| Formula | Symmetry | System | Method | Result | lab value |
|---|---|---|---|---|---|
| TaTiSi2 | Pmn21 | - | HISS | density of states within about 0.2 eV of the Fermi energy 0.365 states/eV per atom | - |
| Zr2MoAu | Fm-3m | - | MS-B86bl | density of states within about 0.2 eV of the Fermi energy 0.786 states/eV per atom; Fermi-surface average of v_F 4.150 10⁵ m/s | - |
| Sc3AlN | Cmmm | - | TM | density of states within about 0.2 eV of the Fermi energy 0.573 states/eV per atom | - |
| Mo2Ir | P-6m2 | - | optB88-vdW | density of states within about 0.2 eV of the Fermi energy 0.904 states/eV per atom | - |
| Au4Al3 | I4/mmm | - | DFT-r2SCAN | density of states within about 0.2 eV of the Fermi energy 0.147 states/eV per atom | - |
| Ni2CuIn | P4/mmm | lattice parameters set to Pd2CuIn values | DFT (LDA) | density of states within about 0.2 eV of the Fermi energy 0.431 states/eV per atom; Fermi-surface average of v_F 3.717 10⁵ m/s; maximum local spin moment 0.000 μB | - |
| MnPd3 | Pm-3m | lattice parameters set to MnNi3 values | DFT (LDA) | density of states within about 0.2 eV of the Fermi energy 1.021 states/eV per atom; Fermi-surface average of v_F 3.192 10⁵ m/s; electron spin polarization in an energy window around E_F 49.68 %; maximum local spin moment 3.046 μB | unstrained MnPd3 (phase not stated): ordered moment 4 μB (for Mn, neutron diffraction) |
| ordered ScSb0.2P0.8 | Immm | - | DFT-PBEsol | density of states within about 0.2 eV of the Fermi energy 0.175 states/eV per atom; shear modulus (VRH average) 56.18 GPa; E_VRH 140.9 GPa; Poisson's ratio (Voigt–Reuss–Hill average) 0.254; longitudinal sound speed in the polycrystalline material 6.489 km s⁻¹; transverse acoustic velocity v_T in polycrystalline form 3.727 km s⁻¹ | - |